Computed values

GaAlPAs (R3m)
functional: HSE06@PBE
calculated band gap: 1.93 eV